Calculated properties

We ran RPBE on rescaled r2SCAN geometries on cleavage through a sheet of Pt on Ir sites in the (111) plane of Ir (Fm-3m) (3.91 Pt per nm² or 1 per 4 primitive cells of the plane, neutral cell, cut between atomic planes 2.22 Å apart) (remark: the same calculation in r2SCAN missed its lab check) and found that its change in relaxed work of separation per Pt atom (bulk-to-surface segregation energy, negative if embrittling) is -0.56 eV and its relative change in relaxed cleavage energy compared with the pristine crystal is -8.3 %.